Q: What does one-shot HSE06 on r2SCAN+rVV10 orbitals and geometries give for a free-standing Hf0.5Zr0.5O2 slab (parent phase: polar orthorhombic Pca21, orientation: (111), cation layers: 8) (polar axis: c, ordering: alternate Hf/Zr planes, surface substitution: O → 2 F, count on each face: 4 per 45 Å² cell) (remark: not checked against measurements)?
A: The bulk energy of the parent phase with respect to monoclinic P21/c bulk is 66.1 meV per cation and the ionisation potential shift relative to the clean slab (measured from the bulk valence band maximum, averaged over the two faces) is 1.90 eV.

Task: estimate the PBEsol on r2SCAN+rVV10 geometries result for a free-standing (112) film of 8 cation layers cut from tetragonal (P42/nmc) HfO2 (indexed on a 3.6 × 3.6 × 5.2 Å cell, with 1 HF taken up on each face per 36 Å² cell) (remark: not checked against measurements).
Answer: bulk energy of the parent phase with respect to monoclinic P21/c bulk 134.8 meV per cation